r²SCAN ΔSCF on r²SCAN+rVV10 geometries predicts that a Hf atom (in C7H11HfN; bonded to N and 5 C, and to 4 O of the surface) of the adsorbed product of the step O-H* + O-Hf(C5H5)(NMe2)2* → (O)2Hf(C5H5)(NMe2)* + HNMe2 (earlier: HfCp(NMe2)3 binds at O-H and loses NMe2 as HNMe2) on hydroxylated m-HfO$_2$($\bar{1}$11) slab with 2.3 singly coordinated and 2.3 bridge-bonded OH groups per nm² of surface (coverage 0.76 per nm²) (remark: its lab check passed, but had no case like this; the product may have lower forms; less sure for a transition metal in a compound) has a hafnium 4f7/2 core-electron binding energy shift (ΔCEBE) from the same level in the substrate of -0.49 eV, an initial-state part of BE(Hf 4f7/2) − BE(substrate Hf 4f7/2) of -0.45 eV and a screening component of the substrate-referenced hafnium 4f7/2 binding-energy shift of -0.04 eV.